Simulation summary

NaPb2ICl4 (space group C2/m, no. 12) by r2SCAN+rVV10 => electron mass (along b) 0.41 m_e, electron mass (at 16° from the normal to the ab plane) 0.51 m_e, electron mass (at 16° from a) 1.4 m_e